Calculated properties

bare Mo(110) versus amorphous SiO2 with 4.1 OH per nm², initial uptake of trimethylindium after the inhibitor aniline (100 Pa; a layer with a one-molecule gap in each cell wherever it stays), precursor at 10 Pa | transition-state theory on r2SCAN+rVV10 (no better than guessing on published processes) (remark: this method missed its lab check on sticking probabilities; first steps on ideal surfaces, not a film's selectivity; one patch of a glass that a learned potential made; the slab has a lower form; this approach missed its lab check on selectivity; uptake on Mo(110) may be too high) | log10 of the Mo(110)/SiO₂ uptake rate ratio at 150 °C 0.0 | log10 of the Mo(110)/SiO₂ uptake rate ratio at 250 °C 0.1 | log10 of the Mo(110)/SiO₂ uptake rate ratio at 350 °C 0.4